First-principles data

## monoclinic Ga2O3, Li_i-Zn_Ga, charge +2, spin 1, on the Ga site with 4 O at a mean 1.84 Å, about Cs symmetry, nucleus: Ga with 4 O at 1.82 to 1.89 Å, 1.89 Å from the atom with the most spin, mean of 2 alike
HSE06 hybrid DFT results
⁶⁹Ga quadrupolar coupling constant CQ: 25.0 MHz
asymmetry parameter of the electric-field-gradient (EFG) tensor: 0.67
spin-up minus spin-down electron count in the atom's Voronoi cell: -0.006 electrons
s-orbital spin population in the atom's PAW sphere: -0.004 electrons
p contribution to the site's PAW-sphere spin magnetisation: -0.009 electrons
Nd↑ − Nd↓ in the atom's PAW sphere: 0.005 electrons

## a single Co adatom on one layer of pseudomorphic Rh on Ir(111)
transition-state theory on r2SCAN+rVV10 results
remark: not checked against measurements; the added element's arrangement is assumed; only a scale, as the barrier is under 3 kT
single-path hopping rate in the most favourable direction at 400 °C: 1.4e+11 s⁻¹

## C-type Y2O3, Ge_Y-Al_Y, charge +1, C1 symmetry, local vibrational mode: the only one found about its light atoms, mostly of atoms other than the defect's Al
RPBE at r2SCAN's lattice results
remark: its lab check passed, but had no case like this; may lie within the host's longitudinal optical band
harmonic vibrational frequency: 614 cm⁻¹

## free-standing (100) slab of polar orthorhombic (Pca21) HfO2 with 6 cation layers, polarization along c, HF adsorbed on both sides, 1 per side per 25 Å² surface cell
HSE06 on r2SCAN+rVV10 geometries results
remark: not checked against measurements; the bare film is only metastable; sensitive to the arrangement of H
Δ(E_vac − E_VBM) relative to the bare film (bulk VBM, mean of the two faces): 0.06 eV

## SnO2 (P42/mnm) doped on the Sn site at an atomic ratio Nb/(Nb+Sn) of 4.17% (1.1×10²¹ cm⁻³), neutral dopants in a periodic supercell, undoped r2SCAN lattice parameters, without SOC
HSE06 on r2SCAN geometries results
remark: not checked against measurements
theoretical centroid of the majority-spin Nb d-derived in-gap level, measured from the valence band maximum: 2.94 eV
theoretical bottom of the majority-spin Nb d level in the gap, above the valence band edge: 2.93 eV
theoretical top of the majority-spin Nb d impurity band in the band gap, measured from the valence band maximum: 2.94 eV
filling fraction of the majority-spin Nb d state in the bandgap: 100 %
localisation on the Nb atom of the majority-spin in-gap Nb d band: 76 %

## adsorbed cyclo[CH2CH2CH2CH2CH2] on the Al-terminated NiAl(100) surface
r2SCAN+rVV10//rev-vdW-DF2 results
remark: the same calculation in rev-vdW-DF2 missed its lab check on binding energies
free energy of adsorption with harmonic vibrational contributions at 200 °C and 10 Pa: 0.72 eV
free energy of adsorption with harmonic vibrational contributions at 300 °C and 10 Pa: 0.95 eV
free energy of adsorption with harmonic vibrational contributions at 400 °C and 10 Pa: 1.17 eV

## diamond cubic Si (space group Fd-3m), Al on Si's site next to In on Si's site, net spin 0 μB at charge 0 and 1 μB at charge -1
DD-r2SCAN results
mass-weighted lattice relaxation ΔQ between the 0 and -1 charge states: 1.79 amu^½ Å
maximum atomic displacement between charge states 0 and -1: 0.15 Å

## reaction intermediate of MoH(O)2Br + BH3 → MoH2(O)2 + BH2Br (ligand exchange, gas phase), singlet, whose only reacting bonds are the old Mo-Br and the new Mo-H, off the path
ωB97X-D3(BJ) results
B–Br separation for the bond created by the reaction: 4.78 Å
Mayer bond order (MBO) of the B–Br bond created during the reaction: 0.00

## amorphous Al2O3/amorphous InGa3Zn2O8 heterostructure, Al atom (bonded to 4 O at 1.81 to 1.93 Å and 1 N at 1.84 Å; bonded to the added N; 3.4 Å into the amorphous Al2O3 from the interface) at an O vacancy with added N (charge 0; spin moment 1 μB; 5.2 Å into the amorphous Al2O3 from the interface) in a stack
PBEsol ΔSCF on HSE06 geometries results
remark: atoms' shifts narrowly missed their lab check; one small model of the interface; includes a wider rearrangement of the stack; the frozen core made Al's shifts 12% off in test molecules
Al 2p ΔBE, initial-state part (with defect minus without, same atom): -0.72 eV
core-hole screening contribution to the Al 2p shift with respect to the same atom in the absence of the defect: -0.16 eV

## Ti[N(CH3)2]4 adsorbed on the clean (111) surface of Al, intact molecule, surface coverage 0.91 nm^-2
rev-vdW-DF2 results
remark: partly dissociated, with a bond stretched by over 18%
shortest N-Al bond length between adsorbate and surface: 1.97 Å

## a-SiO2 surface, OH coverage 4.1 nm⁻², reaction O-H* + O-SiH2Me* → (O)2SiHMe* + H2 (later ligand exchange; following O-H* + SiH3Me → O-SiH2Me* + H2; the grafted Si is bonded to one O of the surface), 1.45 nm² supercell
r2SCAN+rVV10 results
remark: not checked against measurements; one patch of a glass that a learned potential made
reaction energy to the separated products: -0.73 eV
energy of reaction to the adsorbed products (desorption not included): -0.78 eV
energy of desorption of the gaseous product: 0.06 eV

## hafnon (HfSiO4), Na_Si
HSE06 hybrid DFT results
remark: the host's gap may be too narrow
(0/+) thermodynamic transition level above the valence band edge: 1.78 eV
(0/+) thermodynamic transition level below the conduction band edge: 5.46 eV
(3−/0) thermodynamic transition level above the valence band edge: 2.64 eV
(3−/0) thermodynamic transition level below the conduction band edge: 4.60 eV

## cubic AuAl2 (space group Fm-3m), freestanding (111) thin film (t = 1.73 nm), slab of 15 atomic planes cleaved to leave Al 0.87 Å above the underlying Au plane on each face, conduction along [10-1] at 300 K
r2SCAN meta-GGA results
remark: not checked against measurements
ballistic conductance per unit width: 13.5 G₀/nm
G_ballistic/A: 0.604 ×10¹⁵ S/m²
ballistic conductance per unit area relative to bulk: 0.848
σ/σ_bulk in the constant relaxation time approximation with τ = τ_bulk: 0.692

## bare Ti(0001), ordered monolayer of the thiol C6H6S (R-SH → RS* + ½ H2, R = phenyl), 3.37 molecules per nm², 1 per cell
optB88-vdW on rev-vdW-DF2 geometries results
remark: not checked against measurements; r2SCAN+rVV10's magnetism here may be an artefact; a ring has leant over, and binds through its carbons; without spin, though the layer may be magnetic
ΔE_rxn per molecule (vs uncoated surface + gas, negative if favourable): -3.66 eV

## non-polar orthorhombic (Pbcn) HfO2 with Y on 6.25% of the cation sites and Nb on 6.25% of the cation sites, clamped to the polar phase's (001) plane at -2% biaxial strain, in its own lowest orientation, one quasi-random Hf28Y2Nb2O64 cell
r2SCAN+rVV10 results
remark: not checked against measurements
energy above the polar Pca2_1 film: 27.5 meV per formula unit

## adsorbate-free rutile-type TiO2(110), ordered monolayer of the phosphonic acid C10H6F17O3P (R-PO(OH)2 → RPO3H* + H*, R = 1H,1H,2H,2H-perfluorodecyl, H* on a surface anion), molecular coverage 3.49 nm⁻², 2 per periodic cell
optB88-vdW on rev-vdW-DF2 geometries results
remark: not checked against measurements; sensitive to the slab's thickness
ΔE_rxn per molecule (vs uncoated surface + gas, negative if favourable): -3.33 eV